| Compound | Space group | System | experiment | Functional | Result |
|---|---|---|---|---|---|
| BiSbS3 | Pnma | - | - | r2SCAN+rVV10 | shear modulus μ 16 GPa; Young's modulus E 42 GPa |
| tetragonal SrSnO3 | I4/mcm, tetragonal | start: r²SCAN | SrSnO3 (perovskite, Pnma): optical gap 4.06 eV | GW (G₀W₀@r2SCAN) | calculated energy gap 4.12 eV |
| Ni2InGe | P21/c, monoclinic | - | - | r2SCAN | volumetric mass density 8.55 g/cm³; cohesive energy per atom 4.11 eV per atom; density of states at the Fermi energy 0.324 per eV per atom |
| SrCu4Al2 | I4/mcm, tetragonal | - | - | r2SCAN | shear modulus μ 41 GPa; Young's modulus E 107 GPa |
| Cr | Pm-3n | dilute Cu solute | - | r2SCAN | relaxation volume of the Cu solute -0.5 Å^3 |
| Mg4Te3Se | I-42m | - | - | r2SCAN+rVV10 | atomic volume 31.4 Å3/atom |
| Cs2Te2 | Pbam, orthorhombic | - | - | r2SCAN | bulk elastic modulus 13 GPa |
| LaN2 | C2/c | - | - | r2SCAN | net magnetization 0.00 μB/atom |